Simulation summary

At the PBE0-D3(BJ)/SMD//B3LYP-D4 level, the cleavage of the Y–O bond of the yttrium silicate cluster model Y(OH)2(H2O)-OSi(OH)3 by HF2⁻ in water (with 3 more explicit water molecules and 1 mol dm⁻³ etchant, entering group attaches to the metal first, not the most favourable route found) (remark: this method missed its lab check; the metal has fewer neighbors than in many solids, so may react far more easily than its film; the metal may hold too few waters; ωB97M-V's barriers on metals are below measured ones; forms with a further bridge, which can be much lower, were left out) shows an activation free energy at 25 °C (largest rise from the reactants or any earlier minimum) of 36.1 kJ mol⁻¹. At the r2SCAN+rVV10 level, one Kr atom in amorphous HfSiO4 network (remark: not checked against measurements; a learned potential made the glass) shows an energy of solution at the energetically preferred site (w.r.t. the free gas, negative means bound, median of 5 model cells) of -0.22 eV and a dissolution energy at the most favorable site including zero-point energy (referenced to the free gas, negative for binding, median across 5 cells) of -0.21 eV. At the HSE06+rVV10 on r2SCAN+rVV10 geometries level, one Ag adatom on free-standing monolayer 1H-MoS2 with three vacant S columns around one ring (adsorption configuration, supercell of 75 atoms excluding the adatom) shows a HOMO level, with the atom-side vacuum level as zero of -5.82 eV and an energy of the lowest unoccupied state referenced to the atom-side vacuum level of -5.03 eV. According to HSE06 hybrid DFT, the Pt_Ga defect in monoclinic IGZO (InGaZnO4) (space group P2/m, no. 10) (ordered cation sublattice, most stable configuration taken separately for each charge state) (remark: the supercell may bias an open shell's anisotropy; not checked against measurements) has a slope of the defect formation energy versus biaxial strain in the (001) plane (tensile positive) for charge state 0 of -101 meV/% and a ∂E_form/∂ε for [100] uniaxial loading with free lateral relaxation, tensile strain positive, charge 0 of 32 meV/%.